When YScInN3 (No. 44) (-1.6% (001) biaxial strain) is calculated with PBEsol, the energy relative to the unstrained cell is 8.539 meV/atom and the mean in-plane stress, positive in tension is -6.493 GPa. We ran PBEsol on Fe2AlO4 spinel (+1.5% (111) biaxial strain) (remark: doubtful) and found that its energy relative to the unstrained cell is 3.930 meV/atom. We ran PBE on ordered Mg0.5Cd0.25Zn0.25O (No. 123) (-2% (110) biaxial strain) and found that its energy relative to the unstrained cell is 7.820 meV/atom and its mean in-plane stress, positive in tension is -5.880 GPa. We ran PET-OMat-S (machine-learned potential) on Co2Pt3Ni (No. 12) (ε_biax = -1.5% in the (001) plane, all other strains zero) and found that its energy relative to the unstrained cell is 8.479 meV/atom and its mean in-plane stress, positive in tension is -6.727 GPa. We ran r2SCAN on Sn3Si2 (Cm) (-1% biaxial strain in the (001) plane) and found that its energy relative to the unstrained cell is 2.148 meV/atom and its mean in-plane stress, positive in tension is -1.206 GPa. We ran PET-OMAD-S (machine-learned potential) on YNbO4 (No. 14) (ε = +2.4% along [001], all other strain components zero) and found that its energy relative to the unstrained cell is 5.979 meV/atom and its uniaxial stress, positive in tension is 6.093 GPa. When LiGaVS4 (No. 74) (+2% (100) biaxial strain) is calculated with SevenNet-l3i5 (machine-learned potential), the energy relative to the unstrained cell is 4.839 meV/atom and the mean in-plane stress, positive in tension is 2.045 GPa. When ordered Hg0.2Zn0.8Se0.8Te0.2 (No. 44) (-1.2% (001) biaxial strain) is calculated with Stillinger-Weber (force field), the energy relative to the unstrained cell is 2.319 meV/atom and the mean in-plane stress, positive in tension is -1.260 GPa. When PtNiGe (No. 6) (ε_biax = +1.6% in the (010) plane, all other strains zero) is calculated with PET-OMat-S (machine-learned potential), the energy relative to the unstrained cell is 6.938 meV/atom and the mean in-plane stress, positive in tension is 4.573 GPa. When ordered Ga0.4Al0.6P0.6As0.4 (No. 8) (ε_biax = -4.5% in the (100) plane, all other strains zero) is calculated with SevenNet-0 (machine-learned potential), the energy relative to the unstrained cell is 54.33 meV/atom and the mean in-plane stress, positive in tension is -9.658 GPa. We ran MACE-MPA-0 (machine-learned potential) on Mn2As (No. 129) (uniaxially strained by -1.2% along [110]) and found that its energy relative to the unstrained cell is 1.086 meV/atom and its uniaxial stress, positive in tension is -2.063 GPa. We ran SCAN on CuAu-ordered GaAlAs2 (P-4m2) (+2% biaxial strain in the (001) plane) and found that its energy relative to the unstrained cell is 6.692 meV/atom and its mean in-plane stress, positive in tension is 2.271 GPa. We ran PBE on ordered Hg0.8Zn0.2Te (No. 119) (ε_biax = +2.25% in the (110) plane, all other strains zero) and found that its energy relative to the unstrained cell is 7.798 meV/atom and its mean in-plane stress, positive in tension is 1.544 GPa. When tetragonal ZrOS (No. 129) (+1% (001) biaxial strain) is calculated with LDA, the energy relative to the unstrained cell is 2.934 meV/atom and the mean in-plane stress, positive in tension is 3.484 GPa. We ran SevenNet-l3i5 (machine-learned potential) on Hf3N4 (No. 220) (+0.8% (001) biaxial strain) and found that its energy relative to the unstrained cell is 0.548 meV/atom and its mean in-plane stress, positive in tension is 0.722 GPa. We ran LDA on cubic NaTaO3 (Pm-3m) (+1% biaxial strain in the (001) plane) and found that its energy relative to the unstrained cell is 3.808 meV/atom and its mean in-plane stress, positive in tension is 5.263 GPa.